MoS2 (P63/mmc): calculated and measured properties

Bulk modulus: experiment: 53.4 GPa | calculated: r2SCAN 42 GPa; LDA 61 GPa
Young's modulus: experiment: 200 GPa (bulk, approximate); 330 GPa (suspended thin sheets, average) | calculated: r2SCAN 71 GPa; LDA 108 GPa
Density: experiment: 4.9 g/cm³ (2H); 5 g/cm³ (molybdenite); 5.06 g/cm³ (hexagonal, molybdenite, 288 K) | calculated: HSE06+D3 5.33 g/cm³; r2SCAN 4.66 g/cm³; LDA 5.21 g/cm³; r²SCAN+D4 4.48 g/cm³; r²SCAN+rVV10 4.5 g/cm³